Q: What does r2SCAN+U+rVV10 give for Cu2AuO4 in C2/c?
A: The enthalpy of formation is -0.47 eV atom⁻¹.

Task: estimate the r2SCAN+rVV10 result for KB₄N₄ in R3̄m.
Answer: enthalpy of formation -1.20 eV atom⁻¹

Task: estimate the r2SCAN+rVV10 result for Y2PtTe2 in Pn-3m.
Answer: enthalpy of formation -1.23 eV atom⁻¹

Task: estimate the HSEsol result for Ba₁₆CuAl₆NbSb₈S₄₀ in P1.
Answer: enthalpy of formation -1.53 eV atom⁻¹

Q: What does r2SCAN+rVV10 give for K₂MgHg₂S₄ in Ibam?
A: The enthalpy of formation is -1.00 eV atom⁻¹.

Task: estimate the DFT-r2SCAN result for MgNiSi in P4/nmm.
Answer: enthalpy of formation -0.39 eV atom⁻¹

Q: What does DFT-r2SCAN give for Ba₂Sr₄C₉ in C2/m?
A: The enthalpy of formation is -0.13 eV atom⁻¹.

Q: What does DFT-r2SCAN give for ZrPd₆Sn in Fm3̄m?
A: The enthalpy of formation is -0.64 eV atom⁻¹.

Task: estimate the r2SCAN+rVV10 result for In4Al2S9 in Cmc21.
Answer: enthalpy of formation -0.93 eV atom⁻¹

Task: estimate the DFT-r2SCAN result for Sc2TiGa in P-3m1.
Answer: enthalpy of formation -0.36 eV atom⁻¹

Task: estimate the r2SCAN+rVV10 result for NaAlTe₂ in I4/mcm.
Answer: enthalpy of formation -0.81 eV atom⁻¹

Task: estimate the HSEsol result for TlMg₁₃Te₇Se₇ in R3.
Answer: enthalpy of formation -1.09 eV atom⁻¹